Simulation summary

NaLiUO4 in Pmc21 by DFT-r2SCAN -> net spin moment 0.00 Bohr magnetons per atom
KSrP in Pnma by r²SCAN+rVV10 -> net spin moment 0.00 Bohr magnetons per atom
V2Pd in P4/nmm, No. 129 by DFT-PBEsol -> net spin moment 0.00 Bohr magnetons per atom
LaGaSi in I41md by DFT-r2SCAN -> net spin moment 0.00 Bohr magnetons per atom
SmTl in Pm-3m by DFT-r2SCAN (remark: 4f moments left out) -> net spin moment 0.00 Bohr magnetons per atom
Ti2CH2 in P-3m1 by DFT-r2SCAN -> net spin moment 0.00 Bohr magnetons per atom
Ra2TiSnO6 in Fm-3m by DFT-r2SCAN -> net spin moment 0.00 Bohr magnetons per atom
ordered Ba0.5Sr0.5O in R-3m, No. 166 by DFT-r2SCAN -> net spin moment 0.00 Bohr magnetons per atom
LiGaF3 in P-31m, No. 162 by DFT-r2SCAN -> net spin moment 0.00 Bohr magnetons per atom
NbFeSb half-Heusler by DFT-PBE -> net spin moment 0.00 Bohr magnetons per atom
RbLiSnO2 in C2/m, No. 12 by optB86b-vdW -> net spin moment 0.00 Bohr magnetons per atom
Mg5CuHg3 in I4mm, No. 107 by DFT-r2SCAN -> net spin moment 0.00 Bohr magnetons per atom
Ag2ZrBr6 in P-31m by r²SCAN+rVV10 -> net spin moment 0.00 Bohr magnetons per atom
Pd2Al in Pnma by rev-vdW-DF2 -> net spin moment 0.00 Bohr magnetons per atom
CuInSi4As4 in P1, No. 1 by DFT-HSE06 -> net spin moment 0.00 Bohr magnetons per atom
InI in Cmcm, No. 63 by DFT-PBEsol -> net spin moment 0.00 Bohr magnetons per atom
CdAlS2 in C2/m, No. 12 by r²SCAN+D4 -> net spin moment 0.00 Bohr magnetons per atom
LaI2F in P6_3/mmc, No. 194 by r²SCAN+D4 -> net spin moment 0.00 Bohr magnetons per atom
W2BeB in Amm2 by DFT-r2SCAN -> net spin moment 0.00 Bohr magnetons per atom
LiMoN2 in R-3m by DFT-r2SCAN -> net spin moment 0.00 Bohr magnetons per atom
Sc2ZrS4 in P4/mmm, No. 123 by DFT-r2SCAN -> net spin moment 0.00 Bohr magnetons per atom
TaVH4 in P3m1, No. 156 by DFT-r2SCAN -> net spin moment 0.00 Bohr magnetons per atom
fluorite-type SrCl2 in Fm-3m by r²SCAN+rVV10 -> net spin moment 0.00 Bohr magnetons per atom
VSbO4 in I4_1/a, No. 88 by DFT-r2SCAN -> net spin moment 0.00 Bohr magnetons per atom